DFT results

Task: estimate the r²SCAN + T-matrix and Boltzmann transport result for a $\mathrm{Mg_{C}}$ center in 4H-silicon carbide (polytype 4H, Mg relaxed away from the quasi-cubic C position, resembling a vacancy–interstitial pair, 1×10²⁰ neutral defects per cm³) (remark: this method missed its lab check).
Answer: mean phonon-defect scattering rate τ⁻¹ at a frequency of 2 THz 0.62 ns⁻¹, mean phonon-defect scattering rate τ⁻¹ at a frequency of 3 THz 3.9 ns⁻¹, mean phonon-defect scattering rate τ⁻¹ at a frequency of 4 THz 18 ns⁻¹, mean phonon-defect scattering rate τ⁻¹ at a frequency of 6 THz 270 ns⁻¹, mean phonon-defect scattering rate τ⁻¹ at a frequency of 8 THz 240 ns⁻¹ and mean phonon-defect scattering rate τ⁻¹ at a frequency of 12 THz 220 ns⁻¹

Q: What does PBEsol (partly with r²SCAN force constants) + T-matrix and Boltzmann transport give for a $\mathrm{Li_{C}}$ center in cubic diamond (carbon) (defect charge +1, 2S = 2, Li in a relaxed off-centre position, n$_{def}$ = 1×10²⁰ cm⁻³, phonon-carrier scattering not included) (remark: the same calculation in r2SCAN missed its lab check on dopants that give free carriers; leaves out scattering by the defect's spin or reorientation; from a small supercell, whose images affect the defect strongly; rough, as a distortion around the defect is nearly unstable)?
A: The mean phonon-defect scattering rate τ⁻¹ at a frequency of 4 THz is 0.80 ns⁻¹, the mean phonon-defect scattering rate τ⁻¹ at a frequency of 6 THz is 5.4 ns⁻¹, the mean phonon-defect scattering rate τ⁻¹ at a frequency of 8 THz is 27 ns⁻¹, the mean phonon-defect scattering rate τ⁻¹ at a frequency of 12 THz is 250 ns⁻¹, the mean phonon-defect scattering rate τ⁻¹ at a frequency of 16 THz is 150 ns⁻¹ and the mean phonon-defect scattering rate τ⁻¹ at a frequency of 24 THz is 110 ns⁻¹.

Q: What does r²SCAN + T-matrix and Boltzmann transport give for a $\mathrm{C_{Ge}}$ center in germanium (electrically neutral, 1x10^20 defects/cc) (remark: this method missed its lab check)?
A: The mean phonon-defect scattering rate τ⁻¹ at a frequency of 0.5 THz is 0.0099 ns⁻¹, the mean phonon-defect scattering rate τ⁻¹ at a frequency of 1 THz is 0.17 ns⁻¹, the mean phonon-defect scattering rate τ⁻¹ at a frequency of 1.5 THz is 1.3 ns⁻¹, the mean phonon-defect scattering rate τ⁻¹ at a frequency of 2 THz is 12 ns⁻¹, the mean phonon-defect scattering rate τ⁻¹ at a frequency of 3 THz is 71 ns⁻¹ and the mean phonon-defect scattering rate τ⁻¹ at a frequency of 4 THz is 72 ns⁻¹.

Q: What does PBEsol (partly with r²SCAN force constants) + T-matrix and Boltzmann transport give for a $\mathrm{P_{Ge}}$ center in zinc-blende Ge$_{0.5}$Si$_{0.5}$ (ordered structure, +1 charge state, defect concentration 1×10²⁰ cm⁻³, electron-phonon scattering neglected) (remark: the same calculation in r2SCAN missed its lab check on dopants that give free carriers; the real, disordered material conducts heat much less well)?
A: The mean phonon-defect scattering rate τ⁻¹ at a frequency of 0.5 THz is 0.0044 ns⁻¹, the mean phonon-defect scattering rate τ⁻¹ at a frequency of 1 THz is 0.072 ns⁻¹, the mean phonon-defect scattering rate τ⁻¹ at a frequency of 1.5 THz is 0.40 ns⁻¹, the mean phonon-defect scattering rate τ⁻¹ at a frequency of 2 THz is 2.0 ns⁻¹, the mean phonon-defect scattering rate τ⁻¹ at a frequency of 3 THz is 32 ns⁻¹ and the mean phonon-defect scattering rate τ⁻¹ at a frequency of 4 THz is 57 ns⁻¹.

Task: estimate the PBEsol (partly with r²SCAN force constants) + T-matrix and Boltzmann transport result for a $\mathrm{Er_{Si}}$ center in silicon (1×10²⁰ cm⁻³ defects in the -1 charge state, Er displaced from the lattice site on relaxation, without phonon–carrier scattering) (remark: the same calculation in r2SCAN missed its lab check on dopants that give free carriers; from a small supercell, whose images affect the defect strongly; rough, as it relaxed to another structure than r2SCAN's; that move may be an artifact of one k-point; rough, as its distortion may be an artifact of one k-point).
Answer: mean phonon-defect scattering rate τ⁻¹ at a frequency of 1 THz 31 ns⁻¹, mean phonon-defect scattering rate τ⁻¹ at a frequency of 1.5 THz 29 ns⁻¹, mean phonon-defect scattering rate τ⁻¹ at a frequency of 2 THz 260 ns⁻¹, mean phonon-defect scattering rate τ⁻¹ at a frequency of 3 THz 240 ns⁻¹, mean phonon-defect scattering rate τ⁻¹ at a frequency of 4 THz 170 ns⁻¹ and mean phonon-defect scattering rate τ⁻¹ at a frequency of 6 THz 170 ns⁻¹

Q: What does HSE06 (partly with r²SCAN force constants) + T-matrix and Boltzmann transport give for a $\mathrm{Sn_{Al}}$ center in sapphire (alumina) (1×10²⁰ cm⁻³ of defects in the -1 charge state, neglecting phonon-carrier scattering) (remark: the same calculation in r2SCAN missed its lab check on dopants that give free carriers; the defect's scattering is probably a little low)?
A: The mean phonon-defect scattering rate τ⁻¹ at a frequency of 2 THz is 2.7 ns⁻¹, the mean phonon-defect scattering rate τ⁻¹ at a frequency of 3 THz is 53 ns⁻¹, the mean phonon-defect scattering rate τ⁻¹ at a frequency of 4 THz is 380 ns⁻¹, the mean phonon-defect scattering rate τ⁻¹ at a frequency of 6 THz is 120 ns⁻¹, the mean phonon-defect scattering rate τ⁻¹ at a frequency of 8 THz is 170 ns⁻¹ and the mean phonon-defect scattering rate τ⁻¹ at a frequency of 12 THz is 240 ns⁻¹.

Q: What does r²SCAN + T-matrix and Boltzmann transport give for a $\mathrm{Cl_{P}}$ center in gallium phosphide (1×10²⁰ cm⁻³ of defects in the +2 charge state, neglecting phonon-carrier scattering) (remark: this method missed its lab check on dopants that give free carriers; the defect's scattering is probably a little low)?
A: The mean phonon-defect scattering rate τ⁻¹ at a frequency of 0.5 THz is 0.027 ns⁻¹, the mean phonon-defect scattering rate τ⁻¹ at a frequency of 1 THz is 0.55 ns⁻¹, the mean phonon-defect scattering rate τ⁻¹ at a frequency of 1.5 THz is 4.7 ns⁻¹, the mean phonon-defect scattering rate τ⁻¹ at a frequency of 2 THz is 48 ns⁻¹ and the mean phonon-defect scattering rate τ⁻¹ at a frequency of 3 THz is 45 ns⁻¹.

Q: What does PBEsol (partly with r²SCAN force constants) + T-matrix and Boltzmann transport give for a $\mathrm{Y_{Ga}}$ center in indium gallium zinc oxide (R3m, rhombohedral) (ordered structure, neutral charge state, defect concentration 1×10²⁰ cm⁻³) (remark: the same calculation in r2SCAN missed its lab check; the real, disordered material conducts heat much less well)?
A: The mean phonon-defect scattering rate τ⁻¹ at a frequency of 0.5 THz is 0.0048 ns⁻¹, the mean phonon-defect scattering rate τ⁻¹ at a frequency of 1 THz is 0.091 ns⁻¹, the mean phonon-defect scattering rate τ⁻¹ at a frequency of 1.5 THz is 0.63 ns⁻¹, the mean phonon-defect scattering rate τ⁻¹ at a frequency of 2 THz is 5.6 ns⁻¹, the mean phonon-defect scattering rate τ⁻¹ at a frequency of 3 THz is 37 ns⁻¹ and the mean phonon-defect scattering rate τ⁻¹ at a frequency of 4 THz is 43 ns⁻¹.

Q: What does HSE06 (partly with r²SCAN force constants) + T-matrix and Boltzmann transport give for a $\mathrm{As_{Al}}$ center in aluminum nitride (1×10²⁰ cm⁻³ defects in the -2 charge state, As displaced from the lattice site on relaxation, without phonon–carrier scattering) (remark: the same calculation in r2SCAN missed its lab check on dopants that give free carriers; the defect's scattering is probably a little low; from a small supercell, whose images affect the defect strongly)?
A: The mean phonon-defect scattering rate τ⁻¹ at a frequency of 2 THz is 6.7 ns⁻¹, the mean phonon-defect scattering rate τ⁻¹ at a frequency of 3 THz is 240 ns⁻¹, the mean phonon-defect scattering rate τ⁻¹ at a frequency of 4 THz is 120 ns⁻¹, the mean phonon-defect scattering rate τ⁻¹ at a frequency of 6 THz is 220 ns⁻¹, the mean phonon-defect scattering rate τ⁻¹ at a frequency of 8 THz is 200 ns⁻¹ and the mean phonon-defect scattering rate τ⁻¹ at a frequency of 12 THz is 180 ns⁻¹.

Q: What does r²SCAN + T-matrix and Boltzmann transport give for Cl on P's site in zinc-blende InP (F-43m) (charge +2, no free-carrier scattering, 1e20 defects/cm³) (remark: this method missed its lab check on dopants that give free carriers; the defect's scattering is probably a little low)?
A: The mean phonon-defect scattering rate τ⁻¹ at a frequency of 0.5 THz is 0.096 ns⁻¹, the mean phonon-defect scattering rate τ⁻¹ at a frequency of 1 THz is 2.9 ns⁻¹, the mean phonon-defect scattering rate τ⁻¹ at a frequency of 1.5 THz is 49 ns⁻¹, the mean phonon-defect scattering rate τ⁻¹ at a frequency of 2 THz is 49 ns⁻¹ and the mean phonon-defect scattering rate τ⁻¹ at a frequency of 3 THz is 54 ns⁻¹.

Q: What does HSE06 (partly with r²SCAN force constants) + T-matrix and Boltzmann transport give for a $\mathrm{Mo_{In}}$ center in bixbyite indium oxide (In site with C2 symmetry, charge state +3, free-carrier scattering neglected, defect concentration 1 × 10²⁰ cm⁻³) (remark: the same calculation in r2SCAN missed its lab check on dopants that give free carriers; the defect's scattering is probably a little low)?
A: The mean phonon-defect scattering rate τ⁻¹ at a frequency of 0.5 THz is 0.092 ns⁻¹, the mean phonon-defect scattering rate τ⁻¹ at a frequency of 1 THz is 1.4 ns⁻¹, the mean phonon-defect scattering rate τ⁻¹ at a frequency of 1.5 THz is 6.7 ns⁻¹, the mean phonon-defect scattering rate τ⁻¹ at a frequency of 2 THz is 24 ns⁻¹, the mean phonon-defect scattering rate τ⁻¹ at a frequency of 3 THz is 130 ns⁻¹ and the mean phonon-defect scattering rate τ⁻¹ at a frequency of 4 THz is 130 ns⁻¹.

Q: What does PBEsol (partly with r²SCAN force constants) + T-matrix and Boltzmann transport give for a $\mathrm{C_{Zr}}$ center in monoclinic zirconia (charge state 0, off-center C resembling a vacancy-interstitial pair, defect density 1e20 cm⁻³) (remark: the same calculation in r2SCAN missed its lab check; the host's anharmonic force constants fit less well than usual)?
A: The mean phonon-defect scattering rate τ⁻¹ at a frequency of 1.5 THz is 8.8 ns⁻¹, the mean phonon-defect scattering rate τ⁻¹ at a frequency of 2 THz is 29 ns⁻¹, the mean phonon-defect scattering rate τ⁻¹ at a frequency of 3 THz is 130 ns⁻¹, the mean phonon-defect scattering rate τ⁻¹ at a frequency of 4 THz is 160 ns⁻¹, the mean phonon-defect scattering rate τ⁻¹ at a frequency of 6 THz is 220 ns⁻¹ and the mean phonon-defect scattering rate τ⁻¹ at a frequency of 8 THz is 210 ns⁻¹.